First-principles data

Within r2SCAN meta-GGA, Zn6Ag6Nd in No. 71 (remark: 4f moments left out) is found to have a net magnetic moment of 0.00 μB/atom.